The (10-10) surface plane of AlFe<sub>3</sub>Y<sub>2</sub> (space group #194) (film thickness 8.9 Å) was studied in PBEsol+DMFT, where its maximum long-time d-shell magnetic moment in the paramagnetic phase equals 2.235 μB and its largest instantaneous d-shell moment m<sub>inst</sub> equals 2.536 μB.
F substituting for S (next to 1 Mg, 1 Sc and 2 Ti) in MgScTiS4 (space group Imma) (6.25% F) was studied in PBEsol+DMFT, where its maximum long-time d-shell magnetic moment in the paramagnetic phase equals 1.029 μB and its largest instantaneous d-shell moment m<sub>inst</sub> equals 1.681 μB.